Computed values

Formula; Symmetry; System; observed; Functional; Remark; Result
Ti2Co4Al3 intermetallic; P-3m1; neutral cobalt vacancy (8-fold site), relative to the pure elements, supercell of 36 atoms; -; r2SCAN+rVV10; -; energy of formation 1.43 eV
Y6BS5; C2/m; neutral S interstitial, 36-atom cell; -; HSE06; -; mean density of states in a window of roughly ±0.4 eV centred on EF 0.280 states/eV per atom
hafnium cobalt silicide HfCoSi2; Cmcm; (100) facet, d_slab = 9.3 Å; -; PBEsol; -; surface formation energy 2.11 J/m2
VSn3SSe7; Cm; -; -; BEEF-vdW; -; "mean density of states in a window of roughly ±0.4 eV centred on EF 0.405 states/eV per atom; spin polarization near the Fermi level 40.59 %; largest on-site spin moment 1.122 Bohr magnetons"
scheelite-type zirconium silicate; -; carbon-on-oxygen substitution, 1-in-16 replacement; undoped ZrSiO4 (body-centred tetragonal, I41/amd): band gap 6.5 eV (approximate); r2SCAN+rVV10; -; "theoretical largest Eg near the Fermi energy 1.303 eV; theoretical energy gap between occupied and unoccupied states 1.303 eV"
Ti2TaNi; P4/mmm; -; -; MACE-MPA-0 (machine-learned potential); doubtful: it relaxed to a cell whose proportions differ from the given one's by over 8%; "stiffness matrix element C44 62.75 GPa; polycrystalline Poisson's ratio ν (Hill average) 0.390; polycrystalline longitudinal sound velocity 4.742 km/s; polycrystalline shear wave velocity 2.017 km/s; ΘD (elastic) 272.0 K"
MoFe4Pt intermetallic; F-43m; -; -; PBEsol+DMFT; -; "highest long-lived on-site d-electron moment in the paramagnetic (PM) phase 1.396 Bohr magnetons; largest instantaneous d-electron local moment 2.196 Bohr magnetons"
IrSn2; Fm-3m; Ge substituting for Sn, 12.5% Ge; -; PBEsol; -; mean density of states in a window of roughly ±0.4 eV centred on EF 0.439 states/eV per atom
NbWMo3 intermetallic; I4mm; -; -; rev-vdW-DF2; -; mean density of states in a window of roughly ±0.2 eV centred on EF 0.499 states/eV per atom
ordered Cd0.25Zn0.75O; I-42m; gallium-on-cadmium substitution, 1-in-4 replacement; -; r2SCAN+SOC; -; ΔE_sub -1.33 eV
lanthanum tin lead oxide La4SnPb3O4; I4mm; -; -; PBEsol; -; compression modulus 63 GPa
HfCu4Al intermetallic; F-43m; gold-on-copper substitution, 1-in-16 replacement; -; SevenNet-0 (machine-learned potential); -; ΔE_sub -0.11 eV
scandium nickel phosphide Sc2Ni12P7; P-6; neutral antisite phosphorus on the scandium sublattice (15-fold site), relative to the pure elements, supercell of 42 atoms; -; r2SCAN; -; energy of formation 4.97 eV
YB4; P4/mbm; Bi substituting for Y, 1 in 8; -; HSEsol; -; mean density of states in a window of roughly ±0.4 eV centred on EF 0.088 states/eV per atom
Zr3Fe2Rh intermetallic; -; (110) film, around 9 Å thick, {110} surface in the parent cubic setting, substitutional Ru on the outermost Fe sites; -; HSE12; -; theoretical energy gap 0.00 eV
Zr2NiSi2; C2/m; Ge substituting for Si (4-fold site), 1 in 12; -; r2SCAN; -; mean density of states in a window of roughly ±0.4 eV centred on EF 0.510 states/eV per atom